Simulation summary

| formula | space group | theory | density of states within about 0.4 eV of the Fermi level [states/eV per atom] |
|---|---|---|---|
| Nb5MoC3N3 | P3m1 | hybrid DFT (HSE06) | 0.291 |